Computed values

gas-phase reaction of MoI₄ with CH₃OH giving the oxidative-addition product MoH(CH₃O)I₄; PBE0-D3(BJ)//ωB97X-D3(BJ) (remark: the same calculation in ωB97M-V missed its lab check on transition metals' reaction enthalpies); reaction enthalpy at 298 K 73.5 kJ/mol
gas-phase abstraction Rh(EtCp)(CO)2 + O → Rh(cyclo[C(CHCH3)CHCHCHCH])(CO)2 + OH; ωB97M-V//ωB97X-D3(BJ) (remark: this method missed its lab check on transition metals' reaction enthalpies); reaction enthalpy at 298 K -60.3 kJ/mol; Gibbs energy of reaction at 100 °C and 1 bar -72.4 kJ/mol; Gibbs energy of reaction at 200 °C and 1 bar -75.7 kJ/mol; Gibbs energy of reaction at 300 °C and 1 bar -79.1 kJ/mol; Gibbs energy of reaction at 400 °C and 1 bar -82.5 kJ/mol